Computed values

With r2SCAN, we obtain for the (010) face of Zn₇InCrSn₃ON₁₁ (Pmn2₁) (spin-restricted) a surface energy of 0.87 J/m2.

Calculations on the (210) face of pyrite-type RuS₂ with r2SCAN (remark: may be polar) yield a surface energy of 1.59 J/m2.

With r2SCAN, we obtain for the (001) face of LaYO₂Te (I4mm) a surface energy of 0.74 J/m2.

Calculations on the (010) face of MgAl₂Nb₄O₁₀ (Pnnm) with r2SCAN (remark: may be polar) yield a surface energy of 1.17 J/m2.

With r2SCAN, we obtain for the (0001) face of Li₂Hg (P6₂22) a surface energy of 0.59 J/m2.

Calculations on the (211) surface of AgTe3 (Im-3m) with r2SCAN+rVV10 yield a surface energy of 0.42 J/m2.

Calculations on the (112) face of VMo₄GeB₂ (I4/mcm) with r2SCAN yield a surface energy of 2.91 J/m2.

With r2SCAN, we obtain for the (012) face of Ag₂WO₄ (Pnnm) a surface energy of 0.44 J/m2.

With r2SCAN, we obtain for the (011) face of Mo₂B (Fddd) a surface energy of 3.15 J/m2.

With r2SCAN, we obtain for the (112) face of Sn₂GeSi (I4̄2d) (remark: may be polar) a surface energy of 0.97 J/m2.

With r2SCAN, we obtain for the (211) face of Li₂Ti₃Pt₂AuIn₃ (I4̄m2) (remark: may be polar) a surface energy of 1.66 J/m2.

With r2SCAN, we obtain for the (0001) surface of CaMgHf3C2O3 (R3m) a surface energy of 1.18 J/m2.